First-principles data

Task: estimate the SevenNet-l3i5 (machine-learned potential) result for the point defect Cu_Zn (site 1 of 2) in CdZn2Te3 (P63mc) (1 in 12).
Answer: substitution energy 0.97 eV

Q: What does optB88-vdW give for the neutral point defect Au_In (4-fold site) in RbAu4In6 (P-6m2) (33-atom cell, from the pure elements) (remark: doubtful: it includes the strain energy of another functional's geometry)?
A: The E_f is 0.23 eV.

Q: What does DFT (LDA) give for a HfPtGe2(100) slab (Pmn21) (7.7 Å film)?
A: The WF is 4.66 eV.

Task: estimate the HSE06@PBE result for an isolated sheet of Hf2SnS6 (C2/m) (1 layer).
Answer: calculated min. direct gap 2.582 eV

Q: What does SCAN give for BaSrRu2O6 (Imm2) (remark: doubtful: it includes the strain energy of another functional's geometry)?
A: The formation energy is -1.98 eV atom⁻¹.

Q: What does SevenNet-0 (machine-learned potential) give for Hf4ZrC5 (R-3m)?
A: The formation energy is -0.97 eV atom⁻¹.

Task: estimate the PBE+D3(BJ) result for an isolated sheet of rhombohedral MoS2 (5 layers).
Answer: avg. NN distance rNN 2.400 angstrom, separation of the outermost nuclei along the surface normal 27.16 angstrom and average layer-to-layer distance 6.008 angstrom

Q: What does SevenNet-l3i5 (machine-learned potential) give for ordered Ta0.5Nb0.5N (Imm2)?
A: The volume per atom is 11.0 Å^3/atom.

Task: estimate the DFT-PBEsol result for Ge substituting for Si in Co3NiSi8 (I4/mmm) (12.5% Ge) (remark: doubtful).
Answer: density of states within about 0.4 eV of the Fermi energy 0.263 states/eV per atom

Task: estimate the DFT-r2SCAN result for NaBiO3 (R-3c).
Answer: formation energy -1.22 eV atom⁻¹

Q: What does revPBE+D3(BJ) give for an isolated sheet of ordered InSe0.5S0.5 (P3m1) (4 layers) (remark: doubtful)?
A: The ionization energy is 5.20 eV.

Experiment gives YN (Fm-3m) a band gap of 1.5 eV.
Q: What does DFT-HSE06 give for rock-salt YN (Fm-3m)?
A: The calculated band gap Eg is 1.11 eV.

Q: What does DFT-PBEsol give for the point defect P_S in vaesite (NiS2) (1 in 16)?
A: The unit-cell edge length a is 5.514 angstrom, the average distance from the dopant site to its 4 nearest neighbors is 2.248 angstrom and the ΔV/V (per-atom volumes) is -0.342 %.

Task: estimate the SevenNet-0 (machine-learned potential) result for a CdHgZn3S5(11-20) slab (R3m) (7.8 Å film).
Answer: surface energy per unit area 0.30 J m-2

Task: estimate the DFT-HSE06 result for ordered Si0.75Ge0.25O2 (C2) (remark: doubtful: it includes the strain energy of another functional's geometry).
Answer: enthalpy of mixing ΔH_mix from the P43212 end members SiO2 and GeO2 7.218 meV per atom

Q: What does DFT-PBE give for Sc2InAlO6 (R3)?
A: The volume per atom is 11.3 Å^3/atom.

Q: What does PBEsol+U give for the point defect Cu_Mg in MgSiO3 (C2/m) (1 in 6)?
A: The net spin magnetisation per cell is 1 μB and the maximum spin magnetic moment on a single atom is 0.638 μB.

Q: What does DFT-PBEsol give for the point defect Mn_Ni in Cu3Au-type NiPt3 (1 in 8) (remark: doubtful)?
A: The net spin magnetisation per cell is 11.51 μB.

As measured, bulk BN (adamantine) has a band gap of 6.5 eV (300 K).
Task: estimate the HSE06@PBE result for the (11-20) surface of w-BN (P63mc) (3.8 Å film).
Answer: calculated band gap Eg 3.56 eV

Q: What does PET-OMat-S (machine-learned potential) give for Sc3GaAl4N8 (R-3m)?
A: The bulk elastic modulus is 223 GPa.

Task: estimate the PW91 result for ordered Al0.5Ga0.5N (Cm) (remark: doubtful: it includes the strain energy of another functional's geometry).
Answer: formation energy -0.92 eV atom⁻¹

Task: estimate the MACE-MPA-0 (machine-learned potential) result for Al3AsP2O12 (C2).
Answer: S-wave velocity of the polycrystalline material 3.345 km/s and Debye temperature ΘD from the average sound velocity 447.7 K

Task: estimate the DFT-r2SCAN result for WRuO4 (Cmmm).
Answer: density of states within about 0.2 eV of the Fermi energy 0.379 states/eV per atom

Q: What does WC give for an ordered ZnSe0.2Te0.8(11-20) slab (R3m) (6.4 Å film)?
A: The electron affinity (EA) is 3.58 eV.